{"formula": "Al₃B₂P₅", "sg": "R3m, no. 160", "case": "point defect Cd_Al (site 2 of 3), 1-in-9 replacement", "xc": "r²SCAN", "lattice constant a [Å]": 3.594, "lattice constant c [Å]": 45.86, "mean distance from the doped site to its 4 nearest neighbours [Å]": 2.447, "change in volume per atom [%]": 0.896}
{"formula": "Hf2ZrS4Se2", "case": "Sc substituting for Zr in a sheet, 1 in 4", "xc": "r²SCAN", "lattice constant a [Å]": 6.393, "lattice constant b [Å]": 11.06, "height between the outermost atoms [Å]": 3.225, "mean distance from the doped site to its 6 nearest neighbours [Å]": 2.623, "change in area per atom [%]": -0.737}
{"formula": "HfZrPd₂Cu₂Al₂", "sg": "P4̄m2, no. 115", "case": "point defect Zn_Al (site 1 of 2), 1-in-8 replacement", "xc": "r²SCAN", "lattice constant a [Å]": 4.451, "lattice constant c [Å]": 6.316, "mean distance from the doped site to its 8 nearest neighbours [Å]": 2.743, "change in volume per atom [%]": -0.173}
{"formula": "Ca2Au3Bi", "sg": "P6/mmm", "case": "Sr substituting for Ca (next to 12 Au and 2 Ca), 1 in 12", "xc": "r²SCAN", "lattice constant a [Å]": 9.677, "lattice constant c [Å]": 3.607, "mean distance from the doped site to its 14 nearest neighbours [Å]": 3.389, "change in volume per atom [%]": 1.004}